DFT results

With HSE06, we obtain for a (100)-oriented surface of TiMoCu (P4/nmm) (7.8 Å thick) a theoretical band gap Eg of 0.0 eV. With optB88-vdW, we obtain for IrPd₃Zn₄ (P4/mmm) a theoretical band gap Eg of 0.0 eV. With PBEsol, we obtain for TiRh₆Au₂ (Immm) a theoretical band gap Eg of 0.0 eV. With PBEsol, we obtain for a (110)-oriented surface of Ca₂LaNi (P4mm) (10.0 Å thick) a theoretical band gap Eg of 0.0 eV. With sX-LDA, we obtain for a (010)-oriented surface of InAlPAs (Cm) (8.2 Å thick) a theoretical band gap Eg of 1.7 eV. With HSE06, we obtain for a (112̄0)-oriented surface of Zr₂W₂C₃ (R3̄m) (4.7 Å thick) a theoretical band gap Eg of 0.0 eV. Calculations on a (110)-oriented surface of CrFeSb₄ (P2/m) (11.1 Å thick) with HSE06 yield a theoretical band gap Eg of 0.0 eV. With PBEsol, we obtain for a (100)-oriented surface of AgCu₃ (P4/nmm) (5.5 Å thick) a theoretical band gap Eg of 0.0 eV. Calculations on a (101̄0)-oriented surface of MoNi₅ (P6̄2m) (15.1 Å thick) with PBEsol yield a theoretical band gap Eg of 0.0 eV. Calculations on Pt₄Au (I4/m) with HISS yield a theoretical band gap Eg of 0.0 eV. With HSE06, we obtain for a (100) thin film of SrInP (≈7-Å-thick layer with the outermost Sr substituted by Ca, indices in the ordered crystal's lattice basis) a theoretical band gap Eg of 0.0 eV. With MS2, we obtain for BiAlB2O6 (C2) a theoretical band gap Eg of 4.3 eV. Calculations on a two-dimensional crystal of AsSeCl (P2₁/m) (2L) with HSE06+D3 yield a theoretical band gap Eg of 1.7 eV. Calculations on the (10-11) surface of Cr8Ru5 (R-3m) (3.9 Å film) with HSE06 yield a theoretical band gap Eg of 0.0 eV. With LDA, we obtain for Heusler CrRu₂Sn (remark: not the ground state) a theoretical band gap Eg of 0.0 eV. With WC, we obtain for a (010)-oriented surface of Al₂O₃ (P2₁/c) (12.0 Å thick) a theoretical band gap Eg of 3.3 eV. When bulk Al2O3 (phase not stated) is measured, the band gap is 9.0 eV (approximate). Calculations on a (010) thin film of LaYIrGa (≈10-Å-thick layer with the outermost Ga substituted by Sn, indices in the ordered crystal's lattice basis) with HISS+SOC yield a theoretical band gap Eg of 0.0 eV. Calculations on the (11-20) surface of Sc4InAl (P-6m2) (4.9 Å film) with HSE06 yield a theoretical band gap Eg of 0.0 eV. With HISS, we obtain for a (100)-oriented surface of RbCl₂ (I4/mmm) (6.7 Å thick) a theoretical band gap Eg of 3.7 eV. With HSE06, we obtain for a (100)-oriented surface of Ti₂Pd₂Ag (P4/mbm) (11.1 Å thick) a theoretical band gap Eg of 0.0 eV. Calculations on Ba3SrIr2O9 (P-3m1) with HSE06 yield a theoretical band gap Eg of 0.0 eV. With vdW-DF-cx, we obtain for ZrCoSi (Pnma) a theoretical band gap Eg of 0.0 eV. Calculations on a (010)-oriented surface of Sc₄HfN₅ (Immm) (6.7 Å thick) with HSE06 yield a theoretical band gap Eg of 0.0 eV. Calculations on NaAg₁₁Sb₄O₁₆ (P2) with SCAN yield a theoretical band gap Eg of 0.3 eV.